Computed values

PBEsol on HSE06 geometries predicts that an aluminum-on-zirconium substitution neighboring a tungsten-on-hafnium substitution in ordered Hf<sub>0.5</sub>Zr<sub>0.5</sub>O<sub>2</sub> (Pc, monoclinic) (polar orthorhombic phase, Hf and Zr in alternate (001) planes, charge -1, spin 1, about C1 symmetry, nucleus: O with 1 W at 2.10 Å, 2 Zr at 2.15 to 2.27 Å and 1 Hf at 2.25 Å, 2.1 Å from the atom with the most spin) (remark: the sign means little, as η is near 1) has a ¹⁷O nuclear quadrupole coupling e²Qq/h of 1.44 MHz. HSE06 hybrid DFT gives a manganese-on-gallium substitution neighboring a silicon-on-gallium substitution in gallium mononitride (GaN) (charge 0, spin 5/2, about Cs symmetry, nucleus: Ga with 4 N at 1.91 to 1.97 Å, 3.19 Å from the atom with the most spin, mean of 2 alike) (remark: the isotropic part lacks core polarization) a principal value of A(⁶⁹Ga) closest to zero of 6.84 MHz, a ⁶⁹Ga principal hyperfine coupling constant (second largest in magnitude) of 7.55 MHz and a ⁶⁹Ga A-tensor eigenvalue of largest magnitude of 9.08 MHz. ωB97M-V//ωB97X-D3(BJ) gives the gas-phase dissociation Te(NEtMe)2⁺ → Te(NEtMe)⁺ + NEtMe (remark: not checked against measurements; a ground state's spin is unsure; spin-contaminated; the ion is at best metastable) a dissociation energy D_0 of 2.11 eV. DFT (PBEsol) predicts that migration of the palladium interstitial in gallium monophosphide (GaP) (path: the lowest for long-range travel, charge 0) (remark: not checked against measurements) has a minimum eigenvalue of ΔP<sub>ij</sub> = P<sub>ij</sub>(saddle) − ⟨P<sub>ij</sub>(ground state)⟩, averaged over orientations, P being the elastic dipole tensor (positive for expansion) of -0.4 eV, a middle principal value of the elastic dipole difference between the transition state and the orientational average of the ground state, positive for expansion of 1.6 eV and a highest principal value of the activation elastic dipole tensor (saddle point minus orientation-averaged ground state, positive for expansion) of 2.8 eV. HISS gives a tin-on-hafnium substitution neighboring the hydrogen interstitial in monoclinic hafnium(IV) oxide (net spin 1 μB at charge 0 and 0 μB at charge -1, in a metastable form at charge -1) (remark: one charge is never the lowest (negative U); the host also self-traps holes; such values missed their lab check) an emission linewidth at 0 K for hole capture by the -1 charge state of 0.62 eV. r2SCAN meta-GGA gives Ni interstitial in a-TiO<sub>2</sub> (Fermi level at mid-gap) (remark: not checked against measurements; a learned potential made the glass) a most stable charge state of 2 e. PBEsol ΔSCF on r2SCAN+rVV10 geometries gives a surface Ti atom (bonded to 8 Si, and to O of the adsorbate; 0.1 Å above the adsorbate-free surface's top heavy atom; one of 2 alike) beside intact adsorbed Si(OEt)4 on clean (001) face of TiSi<sub>2</sub> in the C54 structure (coverage 0.64 per nm²) (remark: its lab check passed, but had no case like this; the thin slab distorts; the surface is metastable, as it has a lower form) a Ti 2p3/2 binding energy shift relative to the substrate peak of 0.78 eV. LAK on r2SCAN geometries gives an In atom (bonded to 5 O; 3.93 Å from the defect) at interstitial H (charge -1; as H on metal; nearest metals In at 1.8 Å, Zn at 2.6 Å, In at 3.1 Å, Zn at 3.1 Å and Zn at 3.1 Å) in a-InZnO (In:Zn = 1:1) (remark: such values missed their lab check, which had only other elements; a learned potential made the glass; usually not the lowest form at this charge) a ¹¹⁵In quadrupole coupling C_Q (eQV_zz/h) of -160 MHz. TASK predicts that a Ga vacancy near the interface of SiO2 on the polar faces of GaN (6.0 Å into the GaN from interface 1, the Ga face, (0001), of GaN against SiO2, at a site bonded to 4 N) (remark: one site in one model; shallow levels aren't counted; the defect moves or rebonds away from this site) has a lowest-energy charge state with the Fermi level at the GaN valence band edge of 3 e and a lowest-energy charge state with the Fermi level at the GaN CBM of -3 e. PBEsol + Landauer transport predicts that the Σ85 (11 7 0)[001] symmetric tilt grain boundary in bcc W (remark: the same calculation in r2SCAN missed its lab check) has a specific resistance (resistance × area) of 1.13 fΩ m², a ⟨R⟩, average electron reflection probability of 50.8 % and an area-normalized Landauer conductance of 0.4495 ×10¹⁵ S/m². r2SCAN on HSE06 geometries gives a germanium-on-silicon substitution neighboring a vanadium-on-silicon substitution in 4H-carborundum (4H polytype, charge 0, spin 1/2, on the hexagonal site of Si and the quasi-cubic site of Si, about Cs symmetry, nucleus: Si with 4 C at 1.86 to 1.89 Å, 3.13 Å from the atom with the most spin, mean of 2 alike) (remark: the isotropic part lacks core polarization) a Si-29 contact hyperfine constant of -29.3 MHz and a ²⁹Si anisotropic hyperfine parameter b (with A∥ = a + 2b) of -1.78 MHz. HSE06 hybrid DFT predicts that a carbon-on-nitrogen substitution neighboring a carbon-on-nitrogen substitution in h-boron nitride (P6<sub>3</sub>/mmc, hexagonal) (at the measured lattice, charge -1, spin 1/2, about C2v symmetry, nucleus: N with 3 B at 1.43 to 1.46 Å, 2.53 Å from the atom with the most spin, mean of 2 alike) has a ¹⁴N isotropic hyperfine coupling constant of 0.73 MHz, a nitrogen-14 anisotropic hyperfine parameter (A∥ − a)/2 of 1.13 MHz, a ¹⁴N quadrupole coupling constant e²qQ/h of -0.42 MHz, an asymmetry parameter η of 0.29, a Voronoi spin population of the atom of 0.021 electrons and a l = 1 component of the spin population in the atom's PAW sphere of 0.015 electrons. rev-vdW-DF2 predicts that a bilayer of H-MoSeTe (Te-Mo-Se from the bottom) on H-MoSeTe (Se-Mo-Te from the bottom) sliding from AbA BcB to AbA CaC stacking (sites lettered from the bottom, anions in capitals) (remark: not checked against measurements; sensitive to the choice of valence shells) has an E<sub>b</sub> of 22.20 meV/Å², an energy barrier to lateral sliding of the layers of 17.59 meV per unit cell, a sliding energy barrier per unit area of 1.748 meV/Å² and a maximum interfacial shear stress between the sliding layers of 448 MPa. PBEsol on r2SCAN geometries gives vacancy-assisted titanium migration in hafnium diboride (HfB<sub>2</sub>) (P6/mmm, hexagonal) (on Hf's site, paired with a vacancy of Hf) (remark: the same calculation in r2SCAN missed its lab check; may not be converged with the cell's size) an activation energy of diffusion at a fixed vacancy concentration of 6.41 eV. r2SCAN+rVV10//rev-vdW-DF2 gives the reaction CH3OH* + F* → CH3O* + HF* on Ir(100) (remark: not checked against measurements) a reaction energy for separately adsorbed reactants and products of 0.11 eV. r2SCAN + harmonic transition-state theory predicts that a C dangling bond (backed by three Si) near the interface of SiO2 on the polar faces of 4H-SiC (0.8 Å into the 4H-SiC from interface 2, the C face, (000-1), of 4H-SiC against SiO2, total charge 0, reaction: C-H → bare C + H on a nearby anion) (remark: one path at one site in one model; only H's modes are counted; no tunnelling; the same calculation in HSE06 missed its lab check) has a deuterium kinetic isotope effect (k<sub>H</sub>/k<sub>D</sub>) on the forward rate constant at 125 °C of 1.3 and a deuterium kinetic isotope effect (k<sub>H</sub>/k<sub>D</sub>) on the forward rate constant at 400 °C of 1.3. r2SCAN+rVV10 with HSE06 band edges gives a copper-on-molybdenum substitution in 2H-molybdenum(IV) selenide (in the growth that favours it most, with chemical potentials relative to the elements of -0.31 eV for Cu and -2.13 eV for Mo) (remark: not checked against measurements) a defect formation energy of the +1 charge state for E<sub>F</sub> at the valence band edge of 3.10 eV, a defect formation energy of the 0 charge state for E<sub>F</sub> at the valence band edge of 3.17 eV, a defect formation energy of the -1 charge state for E<sub>F</sub> at the valence band edge of 3.71 eV, a defect formation energy of the -2 charge state for E<sub>F</sub> at the valence band edge of 4.76 eV, a defect formation energy of the -3 charge state for E<sub>F</sub> at the valence band edge of 6.26 eV and a formation energy with the Fermi level at midgap of 3.01 eV. PBE0-D3(BJ)/SMD//B3LYP-D4 gives aqueous scission of the Si-Si bond in SiH<sub>2</sub>-Si by water, assisted by H<sub>3</sub>PO<sub>4</sub>, on the edge of a 10-atom silicon cage terminated with H, a cluster model of Si (100) (3 further explicit waters, etchant at 1 mol/L, an alternative to the lowest path found, direct path with no adduct) (remark: this method missed its lab check) a largest free energy barrier at 25 °C measured from the reactants or any preceding minimum of 133.3 kJ/mol. HSE06+D3(BJ)//r2SCAN+rVV10 gives Ta_6 on single-layer WS<sub>2</sub> (lowest form found, unreacted with the surface) (remark: the same calculation in r2SCAN+rVV10 missed its lab check; the intact adatom is only metastable; rests on an intact structure that is metastable against reacting with the surface) a cluster binding energy per atom vs. separated adatoms on the surface (positive = bound) of 3.20 eV. r2SCAN meta-GGA predicts that the fluorine interstitial neighboring the oxygen interstitial in germanium (Ge) (at the measured lattice, charge +1, Cs symmetry, atom: the defect's O, with 2 Ge as neighbours) has a maximum eigenvalue of the atom's 3×3 on-site Hessian block (all other atoms frozen) of 31.2 eV/Å², a second-largest eigenvalue of the single-atom Hessian (all other atoms frozen) of 12.6 eV/Å² and an on-site force constant along the softest direction (all other atoms fixed) of 1.60 eV/Å². LAK ΔSCF on r2SCAN geometries gives an O atom (bonded to 1 Al at 1.71 Å and 2 Zr at 1.99 to 2.74 Å; bonded to the added Al; 2.1 Å into the monoclinic ZrO2(010) from the electrode's outer plane) at Al on Ti's site (1.0 Å outside the electrode's outer plane) in a stack of monoclinic ZrO2(010) between TiN(001) electrodes with 5.5 more O per nm² (remark: atoms' shifts narrowly missed their lab check; one small model of the interface; atoms move off their sites) an O 1s CLS vs. the same atom with the defect absent of 0.60 eV. HSE06 hybrid DFT predicts that a hafnium-on-silicon substitution neighboring an oxygen-on-nitrogen substitution in β-trisilicon tetranitride (P6<sub>3</sub>/m, hexagonal) (charge 0, spin 1/2, on the N site with 3 Si at a mean 1.73 Å, about Cs symmetry, nucleus: Si with 4 N at 1.68 to 1.76 Å, 2.95 Å from the atom with the most spin, mean of 2 alike) (remark: this charge is never the stable one; the isotropic part lacks core polarization) has a Si-29 contact hyperfine constant of -4.79 MHz and a ²⁹Si anisotropic hyperfine parameter b (with A∥ = a + 2b) of -3.50 MHz. harmonic transition-state theory on optB88-vdW//rev-vdW-DF2 predicts that the reaction Rh(acac)3* → Rh(CH3C(O)CHC(CH2)O)(acac)2* + H* on Rh(211) precovered with 5.6 O per nm² (1.78 nm² cell, acac: acetylacetonate) (remark: the same calculation in rev-vdW-DF2 missed its lab check on clean surfaces' barriers; any barrier to entering the layer is left out; may be too fast, as any rise to the separated fragments isn't counted) has a log10(reaction probability per collision from the gas) at 300 °C, site blocking by the layer ignored of 0.0. r2SCAN+rVV10 gives a 4-atom Ti cluster on bare NiAl(110) (lowest heaped or upright form) a shortest Ti-Ti bond length in the cluster of 2.59 Å, a shortest distance to a surface Ni atom of 2.43 Å, a net Bader charge of the cluster of 1.93 e, a m<sub>s</sub> of the cluster (Hirshfeld, net) of 3.8 μB and an adhesion energy from a single-point free-cluster reference at the supported geometry (positive if bound) of 8.93 eV. r2SCAN meta-GGA predicts that strontium difluoride (SrF<sub>2</sub>) (Fm-3m, cubic) (fluorite-type structure, in shear on (111) along [11-2], other stresses relaxed) (remark: not checked against measurements; in r2SCAN an instability sets in before the peak) has an engineering shear strain at peak shear stress of 31.5 %. r2SCAN+rVV10 predicts that Ga:ZrO<sub>2</sub> in the antipolar Pbca phase, 6.25 cation% Ga, with compensating V_O on 1.56% of O sites (clamped to the polar phase's (111) plane at -1% biaxial strain, in its own lowest orientation, one quasi-random Zr30Ga2O63 cell) (remark: not checked against measurements) has a smallest pseudocubic lattice constant of 5.006 Å, an intermediate pseudocubic lattice parameter of 5.064 Å and a long-axis lattice parameter of the pseudocubic cell of 5.224 Å. HSE06 on r2SCAN geometries predicts that an O atom (bonded to 1 In, 1 Ga and 1 Zn; 2.83 Å from the defect) at an O vacancy with one H 3.8 Å away (charge -1; as H on metal; the missing O was bonded to 3 Ga; the metals nearest to the vacant site are Ga at 1.4 Å, In at 2.1 Å, Zn at 2.4 Å, Ga at 3.3 Å and Ga at 3.4 Å) in amorphous multicomponent oxide with In, Ga and Zn cations in a mole ratio of 1:3:2 (remark: such values missed their lab check; a learned potential made the glass; metals trap two of the electrons, and in HSE06 such forms are almost never as stable as charge +1) has a ¹⁷O quadrupolar coupling constant C_Q of 5.04 MHz. RPBE on rescaled r2SCAN geometries predicts that a free-standing 1.19 nm thick (111) film of metallic silver (Ag) (Fm-3m, cubic) (5 atomic layers, with 6.9 N atoms/nm² adsorbed in an ordered layer on the top face) (remark: not checked against measurements) has a [E(slab + n N) − E(slab) − (n/2) E(N<sub>2</sub>)]/n without ZPE of 3.44 eV. LAK with a full core hole on r2SCAN geometries predicts that an O atom (neighbours Ga at 1.91 Å (which has 4 O), Zn at 2.03 Å (4 O), Ga at 2.13 Å (5 O), Ga at 2.21 Å (5 O); 3.1 Å from the defect) at an O vacancy (charge +2; the missing O was bonded to 2 Ga and 1 Zn; nearest metals Zn at 2.2 Å, Ga at 2.4 Å, Ga at 2.9 Å, Zn at 3.3 Å and Ga at 3.3 Å) in a-GaZnO (Ga:Zn = 5:1) (remark: such values missed their lab check; a learned potential made the glass; includes a lasting rearrangement of the glass) has an oxygen K-edge absorption threshold shift ΔE relative to the same atom in the absence of the defect of -0.16 eV and an O K-edge absorption centroid shift relative to the same atom without the defect of -0.24 eV. LAK on r2SCAN geometries predicts that an In atom (neighbours O at 2.12, 2.13, 2.17, 2.19 and 2.22 Å; H at 2.05 Å; nearest metal In at 2.97 Å; 2.05 Å from the defect) at an O vacancy holding one H (charge 0; as H on metal; the missing O was bonded to 2 In and 2 Ga; nearest metals Ga at 1.8 Å, In at 2.0 Å, In at 2.3 Å, Ga at 2.5 Å and Ga at 3.7 Å) in a-InGaO (In:Ga = 1:2) (remark: a learned potential made the glass; it may ionize in a larger cell; this form is never the stable one in HSE06) has a spin-up minus spin-down s-electron count in the atomic PAW sphere of 0.004 electrons, a p contribution to the atom's net spin in its projector augmented-wave (PAW) sphere of 0.004 electrons and a spin-up minus spin-down d occupation in the atom's PAW sphere of 0.002 electrons. harmonic transition-state theory on RPBE//rev-vdW-DF2 gives the reaction Mo(N(CH3)2)4* → Mo(N(CH3)2)3* + N(CH3)2* on Si-terminated tetragonal MoSi2(112) precovered with 4.8 H per nm² (1.65 nm² cell) (remark: the saddle has no imaginary mode on a rigid slab; the surface itself rearranges; any barrier to entering the layer is left out; may be too fast, as any rise to the separated fragments isn't counted) a log10(reaction probability per collision from the gas) at 300 °C, site blocking by the layer ignored of -13.4. LAK on r2SCAN geometries predicts that an O atom (bonded to 4 Zn; 3.05 Å from the defect) at an O vacancy (charge 0; the missing O was bonded to 4 Zn; nearest metals Zn at 1.6 Å, Zn at 1.8 Å, Zn at 1.8 Å, Zn at 2.2 Å and Zn at 2.7 Å) in a-InZnO (In:Zn = 1:5) (remark: such values missed their lab check; a learned potential made the glass; it may ionize in a larger cell; the sign means little, as η is near 1) has a ¹⁷O quadrupolar coupling constant C_Q of 2.41 MHz.